RPBE predicts that interstitial O at the asymmetric 53° grain boundary (12 -10 -2 3)/(-4 -6 10 13) in hcp Ru (site ranked 3 of 161 from the most stable by a learned potential, 0.77 solute atoms per nm²) (remark: not checked against measurements) has an E_seg relative to the most stable site in bulk Ru (negative if bound) of -2.24 eV.